DFT results

According to MGGAC, the (11-20) surface of NaLi4NBr2 (space group R-3m) (7.6 Å film) has an electron affinity of 1.36 eV.
At the PBEsol level, a neutral phosphorus-on-silicon antisite defect in Y4SiPTe2 (space group P2/m) (32-atom cell) shows a density of states within about 0.4 eV of the Fermi level of 0.306 states/eV per atom.
At the mBEEF level, Ag substituting for Ni (4-fold site) in Ca2Ni3GaSi4 (space group C222) (1 in 9) shows a density of states within about 0.4 eV of the Fermi level of 0.347 states/eV per atom.
According to BEEF-vdW, Rh2Pt3 (110) (space group I4/mmm) (5.8 Å film) has a work function of 5.58 eV.
According to TM, titanium-site vanadium in TiIr3 (space group P63/mmc) (1 in 6) (remark: doubtful: it includes the strain energy of another functional's geometry) has a substitution energy of 0.61 eV.
At the PBEsol level, palladium-site gold (site 2 of 3) in Ca4Pd3Sb8 (space group P-4m2) (1 in 6) shows a substitution energy of 0.56 eV.
At the r2SCAN level, Mn3Co8Si5 (space group Pm-3m) shows a lattice constant a of 5.571 Å.
According to r2SCAN+D3(BJ), a neutral Se vacancy (site 2 of 5) in HfPt4Se10 (space group P-3m1) (45-atom cell) has a mean outward shift of the defect site's first shell of neighbours of -0.007 Å and a largest shift of a host atom of 0.133 Å.